First-principles data

compound  symmetry  system  functional  remark  result
Mg6N2PSb  #123  -1.2% axial strain in the [110] direction  SevenNet-0 (machine-learned potential)  -  energy relative to the unstrained cell 0.652 meV/atom; uniaxial stress, positive in tension -1.116 GPa
Ge2Si  #12  -0.5% equibiaxial strain in (001)  PET-MAD-S 1.6 (machine-learned potential)  -  energy relative to the unstrained cell 0.502 meV/atom; mean in-plane stress, positive in tension -0.719 GPa
WMoS2Se2  #6  (001) in-plane biaxial strain of +3%, no out-of-plane cell relaxation  GFN1-xTB (tight binding)  doubtful: it relaxed to a cell whose proportions differ from the given one's by over 8%  energy relative to the unstrained cell 18.99 meV/atom; mean in-plane stress, positive in tension 5.248 GPa
Li4SrN2  I41/amd  -1.5% biaxial strain in the (001) plane  PET-MAD-S 1.6+D3(BJ) (machine-learned potential)  -  energy relative to the unstrained cell 2.534 meV/atom; mean in-plane stress, positive in tension -2.029 GPa